Calculated properties

bilayer of WSiGeN4 (N-Ge-N-W-N-Si-N from the bottom) on WSi2N4 in AbBcBbA CbBaBbC stacking, sites lettered from the bottom, anions in capitals, strained to a common lattice | rev-vdW-DF2 with spin-orbit coupling (remark: not checked against measurements) | valence-band maximum (VBM) at Γ vs. vacuum above the slab: -4.757 eV | layer 1 character of the valence-band maximum (bottom layer = 1): 98 % | layer 2 character of the valence-band maximum (bottom layer = 1): 2 % | conduction band edge at K with respect to the vacuum level above the slab: -3.452 eV | proportion of the conduction-band-edge state localised in layer 1 from the bottom: 0.00 % | proportion of the conduction-band-edge state localised in layer 2 from the bottom: 100 %